Computed values

| formula | space group | case | theory | remark | result |
|---|---|---|---|---|---|
| ordered CoAs0.25Sb0.75 | Pmm2, No. 25 | substitutional Bi on the Sb site (site 2 of 3), 1 of 12 replaced | GGA-PBEsol | - | density of states within about 0.4 eV of the Fermi level 0.715 states/eV per atom |
| fcc Ir | Fm-3m | Co substituting for Ir, 12.5% Co | optB88-vdW | doubtful | density of states within about 0.4 eV of the Fermi level 1.178 states/eV per atom; net spin moment of the cell 0.842 μB; largest spin moment on one atom 0.527 μB |
| Sr5Ga2Sn | Fmmm | neutral Ga vacancy, 32-atom cell | DFT-LDA | - | density of states within about 0.4 eV of the Fermi level 0.827 states/eV per atom |
| Mn3FeP2 | Pm, No. 6 | substitutional Cr on the Fe site, 1 of 4 replaced | GGA-PBEsol | doubtful: it relaxed to a cell whose proportions differ from the given one's by over 8% | density of states within about 0.4 eV of the Fermi level 0.853 states/eV per atom; spin polarisation near the Fermi level 1.97 %; net spin moment of the cell 0.933 μB; largest spin moment on one atom 2.334 μB |